Computed values

Compound & Space group & Functional & Result \\
\hline
La5PS4 & I4/mmm & r2SCAN+rVV10 & DOS-weighted average of E − E_F over occupied S 3p states -4.59 eV \\
orthorhombic (NH4)2MoS4 & Pnma, #62 & r2SCAN+rVV10 & n-type DOS effective mass 1.2 mₑ; electron effective density of states (Nc) at room temperature 3.3e+19 cm^-3; energy difference between the first and second conduction bands 0.15 eV; hole eff. mass 2.0 mₑ; valence band DOS mass 3.2 mₑ; VB effective density of states at room temperature 1.4e+20 cm^-3 \\
orthorhombic RbTl2SnBr5 & Cmcm, #63 & r2SCAN+rVV10 & centre of gravity of the occupied Sn 5s states with respect to the top of the valence band -5.30 eV; Sn 5p orbital occupancy per atom 1.6; Br 4p orbital occupancy per atom 5.4; centre of gravity of the occupied Br 4p states with respect to the top of the valence band -2.52 eV \\
rhombohedral MgAl2Se4 & R-3m, #166 & r2SCAN+rVV10 shifted to the HSE06 gap & long-wavelength refractive index 2.35; clamped-ion dielectric permittivity ε(∞) 5.51; index of refraction at 589 nm 2.48; long-wavelength birefringence 0.081; birefringence Δn at 589 nm 0.079; direct absorption edge (α = 1 μm⁻¹) 3.17 eV \\